Computed values

- NaSn₂ in C2/m, In_Sn defect (site 2 of 5), substituted fraction x = 1/16: r²SCAN (remark: doubtful: it includes the strain energy of another functional's geometry) substitution energy 0.1 eV
- Cd₈SSe₇ in Pm, As_Se defect (site 6 of 7), x_As = 7.14%: LDA lattice constant a 10.14 Å, lattice constant b 4.182 Å, lattice constant c 10.11 Å, mean distance from the doped site to its 4 nearest neighbours 2.553 Å, change in volume per atom -0.211 %
- CrFeTe₂ in P-3m1, (11-20) surface, 4.0 Å thin film: SevenNet-0 (machine-learned potential) surface energy 0.2 J/m²
- SnSiO₄ in C222₁: MACE-MPA-0 (machine-learned potential) volume 18 Å³ per atom
- Hf₂CrN₃ in P-3m1: GGA-PBE volume 11 Å³ per atom
- orthorhombic zinc silicon nitride in Pna2₁, (1 0 0) surface, 13.1 Å thin film: HSE06@PBE calculated band gap 3.5 eV
- In₂PAs in P-4m2, V_P⁰ defect, 32 atoms per supercell, pure elements as reference: GGA-PBEsol defect formation energy 2.5 eV
- WSSe in P3m1, atomically thin sheet, N = 3 layers: PBE+D3(BJ) (remark: doubtful) ionization potential 5.6 eV
- CaCu5-type lanthanum pentanickel: GGA-PBE net moment 0.2 μB per atom
- P-gold(I) bromide, Cd_Au defect, +1.2% equibiaxial strain parallel to (001), Cd doping level 6.25%: PBE+D3(BJ) net spin moment of the cell 1.002 μB, largest spin moment on one atom 0.195 μB
- tetragonal chromium monoboride: LDA density of states within about 0.4 eV of the Fermi level 0.638 states/eV per atom
- tantala (Ta₂O₅) in Cmmm, Ti_Ta defect, substituted fraction x = 1/8: GGA-PBE (remark: doubtful) net spin moment of the cell 0.275 μB, largest spin moment on one atom 0.025 μB
- KNaMg2As2 in Pmm2, S substituting for As (site 2 of 2), under -1.5% of biaxial strain in the (100) plane, 1 in 8: GGA-PBEsol calculated widest gap near the Fermi level 0.795 eV, calculated gap between filled and empty levels 0.000 eV
- AuCuSn₂ in P-3m1: GGA-PBE density of states within about 0.2 eV of the Fermi level 0.318 states/eV per atom, mean Fermi velocity 11.40 10⁵ m/s
- HgZnCl₄, atomically thin sheet: WC electron affinity 4.9 eV
- sodium telluride (Na₂Te), film, in (110) orientation,, around 8 angstroms thick, outermost sodium swapped out for silver: HSE06@PBE calculated smallest direct gap 1.050 eV